Calculated properties

[ωB97M-V/SMD//B3LYP-D4] the aqueous cleavage of the Si-H bond of Si(GeH3)(SiH3)2-H (a cluster model of SiGe) by HF, 3 further explicit waters, etchant at 1 mol/L, associative path (remark: this method missed its lab check): G(reactant complex) − G(separated reactants) at 25 °C = 31.5 kJ/mol, G_rel of the intermediate (adduct, 25 °C, separated reactants as reference) = 81.1 kJ/mol, Gibbs free energy ΔG at 25 °C of the second transition state, in which the Si–H bond breaks and hydrogen is transferred, referenced to infinitely separated reactants = 90.0 kJ/mol, relative free energy of the product complex (PC) at 25 °C, with the sum of the isolated reactants set to zero = -24.2 kJ/mol
[DLPNO-CCSD(T)/CBS//B3LYP-D4 plus ωB97M-V/SMD solvation] the aqueous cleavage of the B-O bond of [B(OH)3-OSiH3]⁻ (a cluster model of borosilicate glass) by F⁻, 3 further explicit waters, etchant at 1 mol/L, dissociative path (remark: this method missed its lab check; continuum solvation is poor at so high a charge): G(reactant complex) − G(separated reactants) at 25 °C = 33.7 kJ/mol, Gibbs energy of the first transition state relative to the separated reactants (B-O breaks, 25 °C) = 67.7 kJ/mol, relative Gibbs free energy of the intermediate at 25 °C (bond broken and not replaced, separated reactants = 0) = 35.1 kJ/mol, ΔG_TS2 relative to the free reactants (B-F bond forming, T = 25 °C) = 66.9 kJ/mol, relative free energy of the product complex (PC) at 25 °C, with the sum of the isolated reactants set to zero = 37.3 kJ/mol